First-principles data

crystal & symmetry & functional & remark & energy of mixing from WMo4Al and WMo4Ni in the C2/m structure [meV/atom] \\
\hline
W$_{2}$Mo$_{8}$AlNi & P$\bar{1}$, no. 2 & TM & doubtful: it includes the strain energy of another functional's geometry & 6.215 \\